Computed values

1. TaHf3NaC3S2 (R3m): r2SCAN computed bandgap 0.0 eV